initially bare Si(111), with adatoms and rest atoms (2×2), after adsorbing 15.6 F per nm², 1.53 nm² cell / r2SCAN+rVV10 (remark: a rebuilt layer, which a real surface needn't reach; this method missed its lab check on level shifts) / VBM of the upper half of the slab vs. vacuum -6.87 eV / conduction band minimum of the slab's upper half relative to vacuum -5.30 eV